β-Ga2O3, Li_Ga–Zr_Ga pair, charge +1, spin 1, on the Ga site with 4 O at a mean 1.84 Å and the Ga site with 6 O at a mean 2.00 Å, about C1 symmetry by DD-PBE0 on HSE06 geometries -> net spin magnetization summed over all Ga sites -0.04 electrons, net spin magnetization summed over all Li sites 0.00 electrons, net spin magnetization summed over all O sites 2.04 electrons, net spin magnetization summed over all Zr sites 0.00 electrons